crystal  symmetry  case  functional  remark  result
free-standing ZrO2 slab (parent phase: non-polar orthorhombic Pbcn, orientation: (111), cation layers: 5)  -  Miller indices refer to a 5.0 × 5.6 × 5.2 Å cell, 2 O per 48 Å² cell on each surface replaced by 2 F each  LDA on r2SCAN+rVV10 geometries  not checked against measurements; the Pbcn crystal isn't quite a minimum  surface formation energy (mean of both faces, relative to the crystal and free HF and H2O at 0 K) -0.21 J m⁻²; energy with respect to the bulk monoclinic (P21/c) phase and isolated HF and H2O molecules at 0 K 134.6 meV per cation; E(products) − E(reactants) per O replaced by 2 F when the clean slab reacts with HF and liberates H2O -2.504 eV; absolute electrostatic potential energy difference between the vacuum regions on either side of the slab 0.00 eV
free-standing (111) slab of polar orthorhombic (Pca21) HfO2 with 4 cation layers  -  P_s along c, 1 × (F⁻ adsorbed on the + face, F replacing O on the − face) per cell of area 45 Å²  LDA on r2SCAN+rVV10 geometries  not checked against measurements  surface formation energy (mean of both faces, relative to the crystal and free HF and H2O at 0 K) 1.04 J m⁻²; energy with respect to the bulk monoclinic (P21/c) phase and isolated HF and H2O molecules at 0 K 412.5 meV per cation; bulk energy of the parent phase with respect to monoclinic P21/c bulk 48.6 meV per cation; reaction energy per pair of surface charges added to the bare film, consuming HF and releasing H2O (negative = favorable) -3.331 eV; difference in vacuum energy level, positively poled face minus negatively poled face 0.51 eV
a free-standing (11-20) film of 3 cation layers cut from wurtzite (P63mc) GaN  -  bare  HSE06 on r2SCAN+rVV10 geometries  not checked against measurements  surface formation energy (mean of both faces) 1.96 J m⁻²; energy above the bulk wurtzite phase (P63mc) 1168.4 meV per cation; absolute electrostatic potential energy difference between the vacuum regions on either side of the slab 0.00 eV
a free-standing (110) film of 5 cation layers cut from rock salt (Fm-3m) MgO  -  bare  PBEsol on r2SCAN+rVV10 geometries  not checked against measurements  surface formation energy (mean of both faces) 2.38 J m⁻²; energy relative to the bulk rock salt (Fm-3m) phase 737.6 meV per cation; absolute electrostatic potential energy difference between the vacuum regions on either side of the slab 0.00 eV
a free-standing (110) film of 6 cation layers cut from tetragonal (P42/nmc) Hf0.5Zr0.5O2  -  indexed on a 3.6 × 3.6 × 5.2 Å cell, Hf and Zr in alternate planes, with 1 HF taken up on each face per 26 Å² cell  LDA on r2SCAN+rVV10 geometries  not checked against measurements; it may have no barrier to the lower form; only metastable  surface formation energy (mean of both faces, relative to the crystal and free HF at 0 K) 0.52 J m⁻²; total energy referenced to the bulk monoclinic (P21/c) crystal and isolated HF molecules at T = 0 K 227.4 meV per cation; ΔE_ads per HF vs. the bare slab (exothermic if negative) -2.726 eV
CuAl  C2/m  (111) surface, outer planes as cut: AlCu/Cu/Al2/Cu2 at depths of 0.0/0.3/1.1/1.4 Å, axes: 12.1 × 4.1 × 6.9 Å  RPBE//rev-vdW-DF2  not checked against measurements  surface formation energy 1.25 J m⁻²
RhSi  #62  (100) face, outer planes as cut: Si/Si/Rh/Rh at depths of 0.0/0.7/1.7/1.8 Å, axes: 5.6 × 3.1 × 6.4 Å  optB88-vdW//rev-vdW-DF2  not checked against measurements  surface formation energy (at mid-range chemical potentials) 2.30 J m⁻²
ZrSi2  Cmcm  (111) surface, outer planes as cut: Si2/Si/Zr/Zr at depths of 0.0/0.8/0.9/1.7 Å, axes: 3.7 × 14.8 × 3.7 Å  rev-vdW-DF2  not checked against measurements  surface formation energy (at mid-range chemical potentials) 1.77 J m⁻²; surface formation energy (Si-poor limit) 1.79 J m⁻²; surface formation energy (Si-rich limit) 1.75 J m⁻²
isolated slab of 4 cation layers cleaved from bulk rutile TiO2 (P42/mnm) along the (110) plane  -  2×1 slab, coverage of 1 NH3 per 38 Å² on each face  one-shot HSE06 on r2SCAN+rVV10 orbitals and geometries  not checked against measurements  surface formation energy (mean of both faces, relative to the crystal and free NH3 at 0 K) 0.09 J m⁻²; ΔE_ads per NH3 vs. the bare slab (exothermic if negative) -0.885 eV
HfSi  #62  (100) face, outer planes as cut: Hf/Si/Si/Hf at depths of 0.0/0.9/1.5/2.4 Å, axes: 6.9 × 3.8 × 5.2 Å  optB88-vdW//rev-vdW-DF2  not checked against measurements  surface formation energy 2.53 J m⁻²
a free-standing (100) film of 3 cation layers cut from body-centred tetragonal (P42/mnm) ZnO  -  indexed on a 5.5 × 5.5 × 3.3 Å cell, bare  one-shot HSE06 on r2SCAN+rVV10 orbitals and geometries  not checked against measurements  surface formation energy (mean of both faces) 0.66 J m⁻²; energy above the bulk wurtzite phase (P63mc) 296.6 meV per cation; energy of the crystal that it was cut from relative to the bulk wurtzite (P63mc) phase 50.7 meV per cation